Simulation summary

intermetallic InPb (No. 123), on the lattice of InSn by TPSS -> D(E) averaged from about 0.2 eV below to about 0.2 eV above E_F 0.474 states/eV per atom, ⟨v_F⟩ 11.51 10⁵ m/s